crystal  space group  method  remark  ΔH_f [eV per atom]  experiment
Sr₂LiNSe  P4/mmm  PET-OMAD-S (machine-learned potential)  -  -1.17  -
Ba2TiOS3  Immm  DFT-r2SCAN  -  -2.40  -
MgPo  F-43m  PBEsol+SOC  -  -0.45  -
ordered InSnI₀.₅Br₂.₅  Cm  DFT-HSE06  -  -0.77  -
Pt₃Se₈  R3̄  DFT-PBEsol  -  -0.24  -
InAg₂  C2/c  r2SCAN+rVV10  -  -0.05  -
HgAgNaSiSeTe₃  P1  PBEsol+D3  -  -0.24  -
CaInN  P4/nmm  DFT-PBEsol  -  -0.61  -
Au₂Mo  C2/c  AM05  doubtful: it includes the strain energy of another functional's geometry  0.29  -
V₂WC₃  Cm  DFT-HSE06  -  -0.16  -
CoSi₂  P4/mmm  DFT-r2SCAN  -  -0.25  CoSi2 (Fm-3m): formation enthalpy -24.6 kcal/mol (298 K)
AlNi₂Sc  P4/mmm  mBEEF  -  -0.61  -